First-principles data

HfPd2Sn, (110) film, roughly 9 Å in thickness, outermost Hf sites occupied by Mg
functional: DFT-HSE06
theoretical E_g: 0.00 eV